Q: What does r²SCAN+U give for a neutral O vacancy in MgCo2Al6O12 (I41/amd) (O-rich)?
A: The E_form is 6.68 eV.

Q: What does r²SCAN+D4 give for a neutral Se-site vacancy in GeSe (Pmn21) (Se-rich)?
A: The E_form is 2.34 eV.

Q: What does r2SCAN meta-GGA give for a neutral Al-site vacancy in Ti2W2AlC3 (P-6m2) (Al-rich)?
A: The E_form is 2.75 eV.

Task: estimate the r²SCAN+rVV10 result for a neutral Te-site vacancy in Sr2Mg2Sb2Te (R-3m) (Te-rich).
Answer: E_form 4.65 eV